Calculations on a neutral Pt-on-Pd antisite defect (next to 2 Ag, 8 Pd and 2 Pt) in AgPd6Pt (P4/mmm) (cell size N_atoms = 32) with r²SCAN yield a mean outward relaxation of the nearest neighbours around the defect of -0.001 Å and a largest displacement magnitude among host-lattice atoms of 0.014 Å.
Calculations on a neutral missing S atom in Sb4Te2S (R-3m) (cell size N_atoms = 28) with r2SCAN+D3(BJ) yield a mean outward relaxation of the nearest neighbours around the defect of -0.083 Å and a largest displacement magnitude among host-lattice atoms of 0.103 Å.
Calculations on a neutral missing N atom in Ti5Ge3N (P63/mcm) (cell size N_atoms = 36) with r²SCAN yield a mean outward relaxation of the nearest neighbours around the defect of 0.097 Å and a largest displacement magnitude among host-lattice atoms of 0.097 Å.
Calculations on a neutral missing Co atom (site 3 of 4) in Co8WTa3 (P3m1) (cell size N_atoms = 36) with PBEsol yield a mean outward relaxation of the nearest neighbours around the defect of -0.092 Å and a largest displacement magnitude among host-lattice atoms of 0.152 Å.
With r²SCAN, we obtain for a neutral missing Ag atom (site 5 of 5) in SnInAg14 (P4/mmm) (cell size N_atoms = 32) a mean outward relaxation of the nearest neighbours around the defect of -0.039 Å and a largest displacement magnitude among host-lattice atoms of 0.111 Å.
Calculations on a neutral Al vacancy (site 1 of 5) in InAl7PAs7 (Cm) (32-atom cell) with r²SCAN yield a mean outward relaxation of the nearest neighbours around the defect of 0.018 Å and a largest displacement magnitude among host-lattice atoms of 0.227 Å.
With r²SCAN, we obtain for a neutral Sc vacancy (next to 3 Pd, 4 Pt and 1 Rh) in Sc4RhPt2Pd (R-3m) (32-atom cell) a mean outward relaxation of the nearest neighbours around the defect of 0.103 Å and a largest displacement magnitude among host-lattice atoms of 0.133 Å.
Calculations on a neutral missing C atom (site 1 of 2) in Hf4C3O (Cmmm) (cell size N_atoms = 32) with r²SCAN yield a mean outward relaxation of the nearest neighbours around the defect of 0.079 Å and a largest displacement magnitude among host-lattice atoms of 0.080 Å.
With r²SCAN, we obtain for a neutral Hf-on-Zr antisite in Hf3Zr3GaBi2 (P-62m) (27-atom cell) a mean outward relaxation of the nearest neighbours around the defect of -0.005 Å and a largest displacement magnitude among host-lattice atoms of 0.011 Å.
With r²SCAN, we obtain for a neutral missing Al atom (10-fold site) in Al9Fe2Ba (P6/mmm) (cell size N_atoms = 24) a mean outward relaxation of the nearest neighbours around the defect of 0.017 Å and a largest displacement magnitude among host-lattice atoms of 0.081 Å.
Calculations on a neutral Ga-on-Mn antisite defect in AlGaMnO4 (Cmcm) (cell size N_atoms = 28) with r²SCAN (remark: not the ground state) yield a mean outward relaxation of the nearest neighbours around the defect of -0.073 Å and a largest displacement magnitude among host-lattice atoms of 0.081 Å.
With r²SCAN, we obtain for a neutral missing As atom (site 2 of 2) in AlIn3P3As (Cm) (cell size N_atoms = 32) a mean outward relaxation of the nearest neighbours around the defect of -0.087 Å and a largest displacement magnitude among host-lattice atoms of 0.649 Å.
Calculations on a neutral O vacancy (site 2 of 4) in AsNbO4 (P21) (24-atom cell) with HSE06 yield a mean outward relaxation of the nearest neighbours around the defect of -0.243 Å and a largest displacement magnitude among host-lattice atoms of 0.625 Å.
With r²SCAN, we obtain for a neutral S-on-Se antisite defect (site 5 of 5) in ordered ZnS0.125Se0.875 (Cm) (cell size N_atoms = 32) a mean outward relaxation of the nearest neighbours around the defect of -0.086 Å and a largest displacement magnitude among host-lattice atoms of 0.091 Å.
With r²SCAN, we obtain for a neutral missing As atom (site 2 of 4) in ordered In0.25Al0.75As (P3m1) (cell size N_atoms = 32) a mean outward relaxation of the nearest neighbours around the defect of -0.143 Å and a largest displacement magnitude among host-lattice atoms of 0.844 Å.
Calculations on a neutral Ni-on-Ru antisite in RuCoNiAl (I-4m2) (32-atom cell) with r²SCAN yield a mean outward relaxation of the nearest neighbours around the defect of -0.046 Å and a largest displacement magnitude among host-lattice atoms of 0.063 Å.